Ga2 La5 Rh1 [Pbam] | r²SCAN | shear modulus: 17 GPa | Young's modulus: 45 GPa
Cu1 O1 Sc3 [Pm-3m] | r²SCAN+rVV10 | shear modulus: 76 GPa | Young's modulus: 187 GPa
shandite-type Ni3In2Se2 | PBEsol | shear modulus: 36 GPa | Young's modulus: 96 GPa
Ge1 Pb3 S4 [Pm] | r²SCAN | shear modulus: 17 GPa | Young's modulus: 43 GPa
Ca3 Ga3 Si2 [Cmcm] | r²SCAN | shear modulus: 38 GPa | Young's modulus: 93 GPa
Fe3Ir5 [Cmmm] | r²SCAN | shear modulus: 140 GPa | Young's modulus: 360 GPa
A15 trichromium silicide | r²SCAN | shear modulus: 160 GPa | Young's modulus: 353 GPa [measured: shear modulus 137 GPa, Young's modulus 350 GPa]
Ho2Hg3Pb3 [Pmmm] | r²SCAN | shear modulus: 17 GPa | Young's modulus: 48 GPa
Al5 Ca5 Sn1 [P-6m2] | r²SCAN | shear modulus: 28 GPa | Young's modulus: 69 GPa
Cs5 I2 P2 [Cmce] | r²SCAN+rVV10 | shear modulus: 6 GPa | Young's modulus: 16 GPa
Ag7 Cr8 Li1 S32 Zr8 [Fmm2] | r²SCAN | shear modulus: 27 GPa | Young's modulus: 71 GPa
Cr1 Hf1 Si1 [Pnma] | r²SCAN | shear modulus: 97 GPa | Young's modulus: 235 GPa
CdSb2 [I4122] | r²SCAN+rVV10 | shear modulus: 16 GPa | Young's modulus: 42 GPa
BaPb3O4 [P-62c] | r²SCAN+rVV10 | shear modulus: 21 GPa | Young's modulus: 52 GPa
Fe5Ni6Ge [P4/mmm] | r²SCAN | shear modulus: 74 GPa | Young's modulus: 197 GPa
copper metasilicate (CuSiO3) [Pmma] | r²SCAN | shear modulus: 28 GPa | Young's modulus: 69 GPa
Al1 Ga2 N3 [Cmc2_1] | r²SCAN | shear modulus: 120 GPa | Young's modulus: 300 GPa
O6 Sb1 Ti1 Y1 [P312] | r²SCAN | shear modulus: 75 GPa | Young's modulus: 195 GPa
C1 F1 O3 Rb1 Sr1 [P-6m2] | r²SCAN | shear modulus: 25 GPa | Young's modulus: 63 GPa
As1 Fe1 Mn1 [P-62m] | r²SCAN | shear modulus: 48 GPa | Young's modulus: 121 GPa
S1 Se4 Zn5 [I-4] | r²SCAN+rVV10 | shear modulus: 31 GPa | Young's modulus: 81 GPa
Ca5 O1 Sn3 [I4/mcm] | r²SCAN | shear modulus: 24 GPa | Young's modulus: 59 GPa
Cu4 Dy1 Pd1 [F-43m] | r²SCAN | shear modulus: 50 GPa | Young's modulus: 133 GPa
N5 Sc4 Ta1 [P6_3/mmc] | r²SCAN | shear modulus: 185 GPa | Young's modulus: 443 GPa